- Ba2CdS3 in P-3m1: DFT (PBEsol) (remark: doubtful) hole mass (harmonic mean over directions) 0.648 m_e
- LuInCu2Te4 in P2/m: mBJ hole mass (harmonic mean over directions) 0.378 m_e
- Fr2PdH4 in I4/mmm: DFT (r2SCAN) (remark: doubtful) hole mass (harmonic mean over directions) 5.340 m_e
- CBrAs in R3m: rVV10 hole mass (harmonic mean over directions) 0.905 m_e, elastic constant C11 13.78 GPa, elastic constant C12 8.15 GPa, elastic constant C13 0.77 GPa, elastic constant C33 41.76 GPa